Computed values

When Be3 O5 Si1 [P-1] is calculated with r²SCAN, the net moment is 0.00 μB/atom.
When Mg2WBe3C4 [P-3m1] is calculated with HSE06, the net moment is 0.00 μB/atom.
We ran r²SCANh on Cs1 F7 Ga1 Mn1 [C2] and found that its net moment is 0.40 μB/atom.
When Ba2GaBi2P2 [Cccm] is calculated with r²SCAN+rVV10, the net moment is 0.00 μB/atom.